DFT results

Ru(cymene)(tmm) adsorbed on Ru(0001) precovered with 10.1 H per nm², 1.59 nm² cell, cymene: p-cymene, tmm: trimethylenemethane; optB88-vdW//rev-vdW-DF2 (remark: the same calculation in rev-vdW-DF2 missed its lab check on clean surfaces; the search may have missed a lower arrangement of the layer); ΔΔE_ads vs. clean surface (positive = weaker binding): 0.39 eV